Computed values

[r2SCAN] rhombohedral perovskite AlLaO3, Pt_La defect: Bader charge of the Pt atom in charge state +3 = 1.55 e, Bader charge of the Pt atom in charge state +1 = 1.46 e, Bader charge of the Pt atom in charge state 0 = 1.17 e, Bader charge of the Pt atom in charge state -1 = 0.81 e, Bader charge of the Pt atom in charge state -2 = 0.46 e, Bader charge of the Pt atom in charge state -3 = 0.03 e
[DD-RSH-CAM] cubic ordered AlSb0.125As0.875 (space group #216), W_i defect, alloy with an ordered atomic arrangement (remark: a lower state may be missing; a further charge may be stable; this method missed its lab check): max. stable charge state q = 2 e, lowest stable defect charge state = 0.00 e
[RPBE//rev-vdW-DF2] CH3O adsorbed on Al/Ru-terminated RuAl(110), surface cell area 1.01 nm² (remark: not checked against measurements): average formation energy per adsorbate at a coverage of 1.0 nm⁻², relative to gas-phase CH4, H2O and H2 = 0.98 eV, average formation energy per adsorbate at a coverage of 3.0 nm⁻², relative to gas-phase CH4, H2O and H2 = 1.02 eV, average formation energy per adsorbate at a coverage of 3.9 nm⁻², relative to gas-phase CH4, H2O and H2 = 1.03 eV, average formation energy per adsorbate at a coverage of 5.9 nm⁻², relative to gas-phase CH4, H2O and H2 = 1.08 eV, average formation energy per adsorbate at a coverage of 7.9 nm⁻², relative to gas-phase CH4, H2O and H2 = 1.20 eV, average formation energy per adsorbate at a coverage of 8.9 nm⁻², relative to gas-phase CH4, H2O and H2 = 1.42 eV
[rev-vdW-DF2//r²SCAN+rVV10] Si(111)(2×2) + 5.2 I/nm², adsorbed on the bare adatom–rest-atom surface, reaction HI(g) → I(surface) + 1/2 H2(g), 1.53 nm² surface cell (remark: r2SCAN+rVV10 missed its lab check on metals; a rebuilt layer, which a real surface needn't reach): integral reaction energy at this coverage, averaged from zero coverage = -1.81 eV
[r2SCAN] amorphous In-Ga oxide (In:Ga = 1:1), O atom (bonded to 2 In and 1 Ga; 3.12 Å from the defect) at an O vacancy (charge +2; the missing O was bonded to 1 In and 2 Ga; nearest metals Ga at 2.1 Å, In at 2.3 Å, Ga at 2.4 Å, Ga at 3.0 Å and In at 3.5 Å) (remark: such values missed their lab check; a learned potential made the glass): ¹⁷O quadrupolar coupling constant C_Q = 5.76 MHz, EFG tensor asymmetry = 0.27
[transition-state theory on HSE06-D3(BJ)//r²SCAN+rVV10 with a CCSD(T) cluster correction] α-cristobalite SiO2(101) with 4.9 Cl per nm², etch step (*O)2SiCl2 + HCl(g) → (*O)SiCl3 + *OH (HCl breaking the Si-O back bond; once the site has reacted with 1 HCl), 1.63 nm² cell (remark: r2SCAN+rVV10 missed its lab check on barriers): log10 of the rate of passage through the TS in s⁻¹ per free site from the gas-phase reactant at 1 Torr and 25 °C = -27.4, log10 of the rate of passage through the TS in s⁻¹ per free site from the gas-phase reactant at 1 Torr and 250 °C = -14.9, log10 of the rate of passage through the TS in s⁻¹ per free site from the gas-phase reactant at 1 Torr and 600 °C = -8.1, base-10 logarithm of the first-order rate constant in s⁻¹ for reaction of the adsorbed reactant at 25 °C = -20.0
[r2SCAN] MoP (space group P-6m2), free-standing 0.84 nm thick (10-10) film, 6 atomic layers, unlike faces with the top one P-terminated, with 9.7 Cl atoms/nm² adsorbed in an ordered layer on the top face, 300 K, current along [0001], by projection on atomic spheres (remark: the adsorbed atoms are so close that they probably repel and overlap): G_layer/G_total (ballistic, layer 3 from the top, P) = 2.0 %
[HSE06 ΔSCF on r²SCAN geometries] monoclinic HfO2 (space group #14), nearest-neighbor Nb_Hf–Y_Hf pair, charge 0, atom: O with 1 Nb at 1.89 Å, 1 Hf at 2.17 Å and 1 Y at 2.24 Å, 1.9 Å from the defect (remark: such values missed their lab check): O 1s core-level shift relative to the same site in the perfect crystal = 0.19 eV, O 1s core-level shift with respect to the site-averaged pristine bulk value = -0.07 eV
[PBEsol ΔSCF on r²SCAN+rVV10 geometries] bare amorphous Al2O3, Zr atom (bonded to 4 Cl, and to 2 O of the surface) of intact adsorbed ZrCl4, coverage 0.90 per nm² (remark: its lab check passed, but had no case like this; one small patch, and a learned potential made the glass; its calibration, in a metal, may not carry over; at best metastable, as a reacted form is lower; less sure for a transition metal in a compound): BE(Zr 3d5/2) relative to E_vac of the surface prior to adsorption (single-line experimental calibration) = 187.96 eV
[PBEsol on HSE06 geometries] quartz-type GeO2, nearest-neighbor N_O–Y_Ge pair, charge +1, spin 1/2, about C1 symmetry, nucleus: O with 1 N at 1.33 Å and 1 Ge at 1.84 Å, 1.33 Å from the atom with the most spin (remark: a lower, rearranged state exists): Fermi contact hyperfine coupling a_iso of ¹⁷O = -13.2 MHz, ¹⁷O dipolar hyperfine coupling T (A∥ = a_iso + 2T) = -50.0 MHz, quadrupolar coupling constant χ of oxygen-17 = -10.6 MHz, net spin within the atom's Voronoi cell = 0.290 electrons
[r2SCAN] amorphous InZnO_x (In/Zn = 1/3), O atom (neighbours Zn at 1.91 Å (which has 4 O), Zn at 1.93 Å (4 O), Zn at 1.96 Å (3 O), Zn at 2.01 Å (4 O); 5.97 Å from the defect) at an O vacancy holding one H (charge 0; as H on metal; the missing O was bonded to 4 Zn; nearest metals Zn at 1.9 Å, Zn at 2.1 Å, Zn at 2.1 Å, Zn at 2.7 Å and Zn at 3.3 Å) (remark: a learned potential made the glass; the structure isn't a minimum in HSE06; it may ionize in a larger cell; this form is never the stable one in HSE06): s-channel spin population in the atom's projector augmented-wave sphere = 0.003 electrons, p-projected spin density integrated over the atomic PAW sphere = 0.030 electrons
[rev-vdW-DF2] reaction MoO2Br2(g) + 3 SiHCl3(g) + 5 H2(g) → MoSi2(s) + SiBr2(g) + 9 HCl(g) + 2 H2O(g) (remark: this method missed its lab check, putting depositions too far uphill): electronic energy of reaction = 5.86 eV, ΔG at 200 °C with each gas at 1 bar = 3.96 eV, ΔG at 300 °C with each gas at 1 bar = 3.51 eV, ΔG at 400 °C with each gas at 1 bar = 3.07 eV